Calculated properties

Compound; Symmetry; Case; Functional; Remark; Result
Si (Fd-3m) with Tl on 3.12% of the Si sites (1.5×10²¹ cm⁻³); -; periodic array of neutral dopants, at the undoped r2SCAN lattice, no spin-orbit coupling; HSE06 on r2SCAN geometries; "this method missed its lab check; the mass is rough, as the band is strongly mixed"; "optical effective mass of holes m*_opt 0.390 m0; bare plasma frequency ω_p 2.34 eV"
β-zirconium diiodide; -; -; r2SCAN+rVV10//rev-vdW-DF2; not checked against measurements; Δ_fH at T = 298 K, harmonic, referenced to Zr(s) + I2(g) at p(I2) = 1 bar -1.307 eV atom⁻¹
tmm adsorbed on Si-terminated tetragonal WSi2(112); -; tmm: trimethylenemethane; RPBE//rev-vdW-DF2; the same calculation in rev-vdW-DF2 missed its lab check; energy of formation from CH₄(g) and H₂(g) 3.81 eV
gaseous WHCl; -; name: chlorohydridotungsten; ωB97M-V//ωB97X-D3(BJ); -; "W 5d character of the orbital vacated on vertical ionization 80 %; Cl 3p character of the orbital vacated on vertical ionization 17 %; RMS radius of the orbital vacated by vertical ionization 1.5 angstrom"
gaseous Re(NH2)⁻; -; sextet, anion of: amidorhenium; ωB97M-V//ωB97X-D3(BJ); a structure keeps a stray imaginary mode; electronic energy of the S = 3/2 state relative to the S = 5/2 state 0.59 eV
F substituting for N in a stack of amorphous HfO₂ sandwiched between TiN(001) electrodes, with 5.2 nm⁻² of excess O; -; topmost electrode plane facing the oxide at interface 1, 1 Hf + 5 Ti ligands, N_s = 8.6×10¹³ cm⁻²; r2SCAN; "one site in one model; includes another atom's leaving its site; includes a wider rearrangement of the stack; not checked against measurements"; defect formation energy at the electrode Fermi level, referenced to F₂ and N₂ molecules -3.18 eV
α-quartz GeO2; P3121; Zr on Ge's site; HSE06; "the carriers may be the host's own; a charge may not be stable"; highest thermodynamically stable charge state 2 e
NiSi₂ (nickel disilicide); -; (111) slab, CaF2 structure, Si-terminated terrace (whole Si-Ni-Si layer), without reconstruction; PBEsol; not checked against measurements; surface energy γ 1.23 J m-2
the C11b MoSi2(110) / 2.8 Cl atoms per nm² / C11b MoSi2(110) junction; -; listed from the bottom up, close-packed rows parallel; PBEsol; "the same calculation in r2SCAN missed its lab check; an idealized interface; the parted faces rebuild"; work of separation at the weakest cut 3.00 J m-2
(10-10)-oriented β-Si₃N₄ with surface concentrations of 4.5 × 10¹⁴ NH₂/cm² and 4.5 × 10¹⁴ NH/cm²; -; "surface N atom (bonded to 3 H and Si; donating an H bond to Cl, donating 2 H bonds to N; level with the adsorbate-free surface's top heavy atom) beside reacted HCl (split into Cl (with no bond to the surface) and H (on N)), adsorbate coverage of 0.76 per nm²"; HSE06 ΔSCF on r2SCAN+rVV10 geometries; "its lab check passed, but had no case like this; other products may be lower"; "E_B(N 1s) (adsorbate-free surface E_vac = 0, calibrated to one experimental line) 404.25 eV; N 1s CLS relative to the substrate component 2.85 eV"
gaseous Ga(dmae); -; name: (2-dimethylaminoethoxo)gallium; ωB97X-D3(BJ); -; "distance between the gallium and oxygen atoms 1.862 angstrom; distance between the gallium and nitrogen atoms 2.373 angstrom; θ(N–Ga–O) 79 deg"
gaseous HfCl4(C2H4); -; name: tetrachloro(ethylene)hafnium; ωB97M-V//ωB97X-D3(BJ); not checked against measurements; "vertical ionization energy 10.85 eV; electron affinity at the fixed neutral geometry 0.75 eV; EA (adiabatic) 1.98 eV; vertical detachment energy of the anion 3.29 eV"
alpha-alumina; -; C_{O}, charge state -1, total spin 1/2, approximate point group C2; DD-PBE0 on HSE06 geometries; -; "sum of Al atomic spin populations 0.10 electrons; sum of C atomic spin populations 0.74 electrons; sum of O atomic spin populations 0.16 electrons"
H interstitial in low-density amorphous InGaZnO₄ (5.53 g/cm³); -; 168-atom supercell, sample 5, E_F at the CBM, referenced to ½H₂; HSE06 (relaxed in HSE06); "a learned potential made the glass; not checked against measurements"; "minimum formation energy among the sites for charge +1 -1.24 eV; defect formation energy at the lowest-energy site (q = -1, only the hydride counted for q = -1) 0.03 eV"
AlH(CH₃)Cl* → AlHCl* + CH₃* on Al/Co-terminated CoAl(110); -; -; r2SCAN+rVV10//rev-vdW-DF2; "this method puts whole depositions too far uphill; the slab's lower magnetic state isn't used"; reaction energy for separately adsorbed reactants and products -0.48 eV
bare Ru(0001) surface; -; "reaction Hf(NEtMe)4 → C12H31HfN4* + H* (by C-H scission; Hf(NEtMe)4 = tetrakis(ethylmethylamido)hafnium) at a full inhibitor layer of pyridine (bound by pyridine → pyridine*; 2.5 per nm²), surface cell area 1.57 nm²"; optB88-vdW//r2SCAN+rVV10; "not checked against measurements; the inhibitors move aside, over an unknown barrier"; "apparent activation energy relative to the separated reactants -0.24 eV; E_a from the adsorbed state 0.51 eV; ΔE_TS, inhibited minus uninhibited surface, each at its best site 2.39 eV; E(adsorbed products) − E(separated reactants) -0.69 eV"
amorphous HfO₂ with 6.7×10¹⁴ F atoms/cm²; -; ligand transfer F* + SiBr4 → Br* + SiFBr3, which hands Br to a top Hf atom (originally bonded to 5 F and 1 O), 1.19 nm² supercell; r2SCAN+rVV10; "one patch of a glass that a learned potential made; the surface is metastable, as it has a lower form"; "interatomic Br-Hf distance in the activated complex (bond made by the reaction) 2.73 angstrom; interatomic Si-F distance in the activated complex (bond made by the reaction) 1.74 angstrom; Si-Br separation at the saddle point (bond broken in the reaction) 2.57 angstrom; F-Hf separation at the saddle point (bond broken in the reaction) 2.18 angstrom; lower bound on the imaginary frequency of the transition state 30 cm-1"
Si(100)-(2×1), with one H on each dimer atom; -; MoCl5 adsorbed, 1.18 nm² cell; optB88-vdW//r2SCAN+rVV10; not checked against measurements; molecular adsorption energy (negative if bound) -0.89 eV
an isolated pair of neutral Ca and In atoms; -; lowest electronic state found, relative to the separate atoms; scalar-relativistic ωB97M-V; not checked against measurements; "interaction potential at an internuclear distance of 0.25 Å 10135.4 eV; interaction potential at an internuclear distance of 0.3 Å 6700.1 eV; interaction potential at an internuclear distance of 0.35 Å 4514.1 eV; interaction potential at an internuclear distance of 0.4 Å 3169.2 eV; interaction potential at an internuclear distance of 0.45 Å 2299.0 eV; interaction potential at an internuclear distance of 0.5 Å 1715.6 eV"
amorphous SiO₂ with 4.1×10¹⁴ OH/cm²; -; "reaction Ru(tmm)(CO)3 → Ru(tmm)(CO)2* + CO (Ru(tmm)(CO)3 = tricarbonyl(trimethylenemethane)ruthenium) at a full inhibitor layer of trimethoxy(phenyl)silane (bound by SiPh(OMe)3 + H* → SiC8H11O2* + CH4O; 2.1 per nm²), in-plane cell area 1.45 nm², pressure of the gas 10 Pa"; transition-state theory on rev-vdW-DF2//r2SCAN+rVV10; "not checked against measurements; one patch of a glass that a learned potential made; the slab has a lower form; with estimated vibrations"; "lg(r_net / s⁻¹) per site, competing pathways excluded, T = 150 °C -27.0; lg(r_net / s⁻¹) per site, competing pathways excluded, T = 250 °C -22.2; lg(r_net / s⁻¹) per site, competing pathways excluded, T = 350 °C -18.9"
stepped 4H-SiC(0001) surface with bilayer steps, H-terminated except at the reaction site; -; "reaction SiH4(g) → SiH3* + H* (dissociative adsorption; SiH3 goes to the C atom and H to the Si atom) at an atom of a step's edge and a top atom bonded to it (bare C and bare Si), 2.62 nm² supercell"; RPBE//r2SCAN+rVV10; not checked against measurements; "binding energy before reaction (negative if bound) 0.01 eV; energy of reaction, from isolated reactants to product -1.79 eV"
gaseous B(AsH3); -; name: (arsine)boron; binary-encounter-Bethe (BEB) theory on Hartree-Fock orbitals with an ωB97M-V threshold; not checked against measurements; "electron-impact total ionization cross section (TICS) at 50 eV 8.07 Å²; electron-impact total ionization cross section (TICS) at 70 eV 7.94 Å²; electron-impact total ionization cross section (TICS) at 100 eV 7.26 Å²; electron-impact total ionization cross section (TICS) at 200 eV 5.27 Å²; electron-impact total ionization cross section (TICS) at 500 eV 2.89 Å²; electron-impact total ionization cross section (TICS) at 1000 eV 1.70 Å²"
Ta₂N (ditantalum nitride); P-31m; Cl bound to the Ta vacancy, Cl with 5 Ta and 4 N neighbors, including Ta vacancy formation, chemical potentials from gaseous Cl₂ for Cl and the pure element for Ta; PBEsol on rescaled r2SCAN geometries; not checked against measurements; "energy of solution ΔE_sol (ZPE not included) 3.12 eV; dissolution energy with r2SCAN zero-point correction 3.15 eV"
amorphous multicomponent oxide with In, Ga and Zn cations in a mole ratio of 5:1:3; -; Zn atom (bonded to 4 O at 1.91 to 2.03 Å), defect-free, melt-quenched sample 4; r2SCAN with semicore states; "such values missed their lab check; a learned potential made the glass"; ⁶⁷Zn quadrupole coupling constant (C_Q) -18.2 MHz
wurtzite Zn0.67Mg0.33O with Ce on 2.08% of the cation sites and compensating vacancies on 2.08% of the cation sites; -; stress-free, one quasi-random Zn30Mg16CeO48 cell, single domain; LDA; not checked against measurements; "piezoelectric coefficient e33 1.57 C/m2; piezoelectric coefficient e31 -0.49 C/m2; piezoelectric coefficient e15 -0.37 C/m2; e31,f -1.30 C/m2"
amorphous multicomponent oxide with In, Ga and Zn cations in a mole ratio of 1:1:2; -; "Ga atom (bonded to 4 O; 3.94 Å from the defect) at an O vacancy holding one H (charge +1; as H on metal; the missing O was bonded to 1 In and 2 Zn; nearest metals Zn at 1.8 Å, Zn at 1.9 Å, In at 2.8 Å, Zn at 2.8 Å and Zn at 3.3 Å)"; HSE06 on r2SCAN geometries; "such values missed their lab check; a learned potential made the glass"; gallium-71 quadrupolar coupling C_Q 8.1 MHz
one Zr atom on free-standing pristine monolayer 1T-HfS2; -; -; HSE06+rVV10 on r2SCAN+rVV10 geometries; not checked against measurements; "energy barrier for passing through the monolayer from the landing site 3.03 eV; ΔE‡ for passage through the sheet from the most stable site 3.12 eV"
breaking of the silicon-silicon bond in SiH₂(OH)-SiF₃ (a molecular model of silicon) by the F⁻ ion in water; -; with 3 extra explicit water molecules and 1 M etchant, via an associative route; ωB97M-V/SMD//B3LYP-D4; this method missed its lab check; "ΔG‡ component at 25 °C from the electronic energy in vacuum -109.8 kJ/mol; contribution of implicit solvation to the free energy of activation at 25 °C 61.5 kJ/mol; zero-point vibrational energy (ZPVE) contribution to the Gibbs energy of activation at 25 °C 13.4 kJ/mol; thermal enthalpy correction to ΔG‡ (excluding ZPE) at 25 °C -3.1 kJ/mol; −TΔS‡ at 25 °C 62.8 kJ/mol"
gas-phase dissociative electron attachment e⁻ + SiMe2(nPr) → SiMe2 + nPr⁻; -; -; B2GP-PLYP-D3(BJ)//ωB97X-D3(BJ); not checked against measurements; thermochemical threshold E_th(0 K) 2.67 eV
layered hexagonal Al₀.₇₅Sc₀.₂₅N alloyed with B (12.5% of the cation sublattice), flat layers imposed; -; fully relaxed, single Al₃₀Sc₁₂B₆N₄₈ SQS; r2SCAN+rVV10; -; "effective coordination number of N 3.2; average bond length of N 1.817 angstrom"
lone Ag atom on a substrate-free pristine GaS single layer; -; saddle-point geometry for through-sheet diffusion; r2SCAN+rVV10; -; sheet distortion energy (E_dist) 3.46 eV
a-Al₂O₃ on a-Si₃N₄; -; model's 14 N atoms bonded to two Si and one Al in the amorphous Si3N4 in a stack; PBEsol on HSE06 geometries; "atoms' shifts narrowly missed their lab check; one small model of the interface"; "average N 1s binding-energy shift in the initial-state approximation, referenced to the mean of the nitrogen atoms inside the amorphous Si₃N₄ 0.04 eV; min. initial-state N 1s CLS (vs. a-Si₃N₄ interior average) -0.70 eV; highest N 1s core-level BE shift excluding final-state effects, referenced to the mean line inside the amorphous Si₃N₄ 0.81 eV"